Simulation summary

According to DFT (r2SCAN), intermetallic Ir6InAl in P4/mmm, no. 123 has a density of states N(E) averaged over approximately E_F ± 0.4 eV of 0.902 states/eV per atom.